Calculated properties

Ga2Al2SnO8 (C2/m), temperature: 300 by HSE06 -> BTE-predicted c-direction phonon thermal conductivity κ_ph at 300 K in HSE06 15.77 W/(m·K), Δκ_L/κ_L from natural to isotopically pure composition (HSE06, 300 K) 2.1 %